Simulation summary

r2SCAN+rVV10 gives the reaction F* + MoO2Cl2 → MoO2FCl2* (bound by one of its O in the place of that F) on amorphous HfO2 with a surface F density of 6.7 nm⁻² (1.19 nm² cell) (remark: one patch of a glass that a learned potential made; the slab has a lower form) a Bader charge on the reacting Hf atom in the transition state of 2.80 e, a Bader charge on the reacting F atom in the transition state of -0.70 e, a Bader charge on the reacting Mo atom in the transition state of 2.62 e and a Bader charge on the reacting O atom in the transition state of -0.99 e.